formula & symmetry & method & volume [Å³ per atom] \\
\hline
PtTe$_2$Cl$_6$ & P$\bar{1}$ & r2SCAN+D4 & 28.8 \\
ZnPtCa$_2$ & Pmn2$_1$ & r²SCAN & 24.3 \\
LiSmOSe & P4/nmm & PBE & 18.0 \\
InFeSr$_2$O$_5$ & Ima2 & r2SCAN+U & 14.2 \\